DFT results

At the Boltzmann equation in PET-MAD, on a structure that the potential relaxed and DFT didn't level, La4OsBr4 [C2/c] (temperature: 300) shows an average lattice thermal conductivity at 300 K from the Boltzmann transport equation with a machine-learned potential of 0.57 W/(m·K), a largest eigenvalue of the κl tensor at 300 K (MLIP + BTE) of 0.75 W/(m·K), a Boltzmann-transport lattice thermal conductivity κl along the poorest-conducting direction at 300 K from a machine-learned force field of 0.47 W/(m·K), an anisotropy factor κ_lat(max)/κ_lat(min) at T = 300 K from the BTE with MLIP force constants of 1.59, an average isotopically pure lattice thermal conductivity at 300 K (BTE, machine-learning potential) of 0.57 W/(m·K) and a mean relative phonon linewidth at 300 K (BTE, machine-learning potential) of 4.3 %. According to Boltzmann equation in PET-MAD (on a structure that the potential relaxed and DFT didn't), strontium tantalum sulfide (SrTa2S4) [#25] (temperature: 300) has an average lattice thermal conductivity at 300 K from the Boltzmann transport equation with a machine-learned potential of 7.00 W/(m·K), a largest eigenvalue of the κl tensor at 300 K (MLIP + BTE) of 10.10 W/(m·K), a Boltzmann-transport lattice thermal conductivity κl along the poorest-conducting direction at 300 K from a machine-learned force field of 3.70 W/(m·K), an anisotropy factor κ_lat(max)/κ_lat(min) at T = 300 K from the BTE with MLIP force constants of 2.77, an average isotopically pure lattice thermal conductivity at 300 K (BTE, machine-learning potential) of 7.10 W/(m·K) and a mean relative phonon linewidth at 300 K (BTE, machine-learning potential) of 0.9 %. According to Boltzmann equation in PET-OMat, on a structure that the potential relaxed and DFT didn't, gallium uranium oxide (Ga2UO6) [#162] (temperature: 300) has an average lattice thermal conductivity at 300 K from the Boltzmann transport equation with a machine-learned potential of 10.15 W/(m·K), a largest eigenvalue of the κl tensor at 300 K (MLIP + BTE) of 10.93 W/(m·K), a Boltzmann-transport lattice thermal conductivity κl along the poorest-conducting direction at 300 K from a machine-learned force field of 9.76 W/(m·K), an anisotropy factor κ_lat(max)/κ_lat(min) at T = 300 K from the BTE with MLIP force constants of 1.12, an average isotopically pure lattice thermal conductivity at 300 K (BTE, machine-learning potential) of 10.17 W/(m·K) and a mean relative phonon linewidth at 300 K (BTE, machine-learning potential) of 2.5 %. According to Boltzmann equation in PET-MAD, on a structure that the potential relaxed and DFT didn't, calcium copper arsenide (CaCuAs) [#194] (temperature: 300) has an average lattice thermal conductivity at 300 K from the Boltzmann transport equation with a machine-learned potential of 5.50 W/(m·K), a largest eigenvalue of the κl tensor at 300 K (MLIP + BTE) of 6.45 W/(m·K), a Boltzmann-transport lattice thermal conductivity κl along the poorest-conducting direction at 300 K from a machine-learned force field of 3.61 W/(m·K), an anisotropy factor κ_lat(max)/κ_lat(min) at T = 300 K from the BTE with MLIP force constants of 1.78, an average isotopically pure lattice thermal conductivity at 300 K (BTE, machine-learning potential) of 5.60 W/(m·K) and a mean relative phonon linewidth at 300 K (BTE, machine-learning potential) of 1.2 %.